Na2AgAuTe2 (Ama2) was studied in DFT (r2SCAN), where its relative energy vs. P-6m2 ordering equals 4.246 meV atom⁻¹.
Cu6GdLaCa (P6/mmm) was studied in hybrid DFT (HSE06) (remark: doubtful: it includes the strain energy of another functional's geometry), where its relative energy vs. P-6m2 ordering equals 0.201 meV atom⁻¹.
Within DFT (LDA), HfNbCS (P3m1) (remark: doubtful: it includes the strain energy of another functional's geometry) is found to have a relative energy vs. P-6m2 ordering of 7.635 meV atom⁻¹.
Within N12, Bi2KRbCs4 (P-6) (remark: doubtful: it includes the strain energy of another functional's geometry) is found to have a relative energy vs. P-6m2 ordering of -0.783 meV atom⁻¹.
Within DFT (r2SCAN), La2S2HF (Pmma) is found to have a relative energy vs. P-6m2 ordering of 3.976 meV atom⁻¹.
La2Pt8NiPd (P6/mmm) was studied in SCAN+rVV10 (remark: doubtful: it includes the strain energy of another functional's geometry), where its relative energy vs. P-6m2 ordering equals -17.67 meV atom⁻¹.
In4AuAg (Pmma) was studied in MACE-MPA-0 (machine-learned potential) (remark: doubtful: the cells may differ in a second way, such as a distortion that only some of them made, so their differences needn't come from the stated change), where its relative energy vs. P-6m2 ordering equals -15.82 meV atom⁻¹.
Within hybrid DFT (HSE06), ZrHfSbAs (P3m1) (remark: doubtful: it includes the strain energy of another functional's geometry) is found to have a relative energy vs. P-6m2 ordering of 0.799 meV atom⁻¹.
InAlZr4 (Cm) was studied in DFT (LDA) (remark: doubtful: it includes the strain energy of another functional's geometry), where its relative energy vs. P-6m2 ordering equals -4.659 meV atom⁻¹.
Within MS0, LuScH2Br4 (P-62m) (remark: doubtful: it includes the strain energy of another functional's geometry) is found to have a relative energy vs. P-6m2 ordering of -0.910 meV atom⁻¹.